DFT results

[r2SCAN] MgPt₄AgSb [P4/mmm]: ρ = 14.24 g cm⁻³, mean nearest-neighbour (NN) spacing = 2.713 angstrom, lattice parameter a = 4.022 angstrom, lattice parameter c = 7.457 angstrom, mean distance d_avg of the 12 nearest atoms from the Ag site = 2.824 angstrom
[PBEsol] Li₂InAlS₂Se₂ [C2]: incompressibility = 39 GPa